C in Fd-3m, no. 227, Ge on C's site at the Lomer edge dislocation, Burgers vector 1/2⟨110⟩, line along ⟨110⟩, glide plane (001), core structure: 5/7 ring, one defect per 10.1 Å of line by HSE06 on r²SCAN geometries (remark: not checked against measurements; the crystal between the cell's cores is strongly sheared) => thermodynamically stable defect charge state at the core, midgap Fermi level 0.00 e, thermodynamically stable defect charge state in bulk, midgap Fermi level 0.00 e
V_O filled by one H in amorphous In-Zn-O, In:Zn = 5:1 by r2SCAN meta-GGA (remark: a learned potential made the glass; not checked against measurements; the RPA puts such levels lower in energy; some of its traps are shallow in r2SCAN, and may ionise in a larger cell; leaves out sites that trap nothing; at some sites another trap is over 1 eV lower) => standard deviation of the (+1/-1) charge transition level over sites 0.26 eV, standard deviation over sites of the transition level ε(+1/-1), including any exothermic hop at each charge 0.21 eV
vitreous LaAlO<sub>3</sub>, reaction La-O + HCl → La-Cl + H-O of one molecule with one La-O bond, at one 2.67 Å bond picked as typical, with the attacked La bonded to 7 O, and the leaving O to 1 Al and 3 La at angles of 100°, 102° and 103° to the bond by r²SCAN+rVV10 (remark: this method missed its lab check on reaction energies; a learned potential made the glass; other bonds change too; the search is unsure in glasses with a metal; the molecule falls apart with no barrier; includes a lasting rearrangement of the glass) => ΔG of reaction at 25 °C, 1 bar per gas 1.13 eV, ΔG of reaction at 400 °C, 1 bar per gas 1.74 eV, ΔG of reaction at 900 °C, 1 bar per gas 2.53 eV
Rh in Fm-3m, no. 225, F-O pair (F off-centre on a vacant Rh site and interstitial O), 108-site supercell by PBEsol on rescaled r²SCAN geometries (remark: not checked against measurements; may include binding to the vacancy beside F; the interaction reaches far, so further shells and periodic images may matter) => binding energy (most stable structure identified, positive for attraction and negative for repulsion) 1.349 eV
the aqueous cleavage of the B-N bond of B(NH2)(OH)-NHB(NH2)2 (a cluster model of boron nitride) by H3PO4, 3 further explicit waters, etchant at 1 mol/L, associative path by PBE0-D3(BJ)/SMD//B3LYP-D4 (remark: this method missed its lab check; the change with temperature is unreliable; probably overstates the barrier, as another protonated group would leave first) => base-10 logarithm of the per-bond Eyring rate in s⁻¹ at 80 °C and an etchant concentration of 1 mol L⁻¹ 6.0, base-10 logarithm of the per-bond Eyring rate in s⁻¹ at 160 °C and an etchant concentration of 1 mol L⁻¹ 6.9
*CHCHCHCHC → *CCHCHCHC + *H over Pt(111) by harmonic transition-state theory on rev-vdW-DF2 (remark: this method missed its lab check on barriers) => log10(k<sub>f</sub>/s⁻¹) at 200 °C 8.5, log10(k<sub>f</sub>/s⁻¹) at 300 °C 9.4, log10(k<sub>f</sub>/s⁻¹) at 400 °C 10.1, log10 k<sub>b</sub> (s⁻¹ per site, unit coverages) at 300 °C 5.7
indium gallium oxide (amorphous, 2 In per 1 Ga), 13 non-hydroxyl O atoms (those within 4 Å of the defect) at interstitial H (charge +1; as a hydroxyl; nearest metals In at 2.4 Å, In at 2.4 Å, In at 3.0 Å, Ga at 3.1 Å and Ga at 3.1 Å) by r2SCAN meta-GGA (remark: not checked against measurements; a learned potential made the glass; without the cell's charged background, about 0.2 eV higher per unit of positive charge) => mean initial-state chemical shift in O 1s binding energy with respect to the same sites in the defect-free host -0.01 eV
gaseous Se(SiH3), name: (silyl)selenium by binary-encounter-Bethe (BEB) theory on Hartree-Fock orbitals with an ωB97M-V threshold (remark: this method missed its lab check) => peak value of the total electron ionisation cross-section Q<sub>ion</sub> 8.54 Å²